A Nb substitutional on Mg in wurtzite magnesium telluride (1/24 substitution) was studied in r2SCAN meta-GGA (remark: doubtful: the run may have ended in a false, metastable or unconverged electronic or spin state), where its computed widest gap near the Fermi level equals 1.243 eV and its computed gap between filled and empty levels equals 0.000 eV. Measurements on undoped MgTe (β, wurtzite, P63mc) find a band gap of 3.49 eV (direct).

Neutral interstitial S in KRbS<sub>4</sub>Sb<sub>2</sub> [C2] (32-atom supercell, referenced to the pure elements) was studied in PBEsol+D3 (remark: doubtful: it includes the strain energy of another functional's geometry), where its formation energy equals 0.34 eV.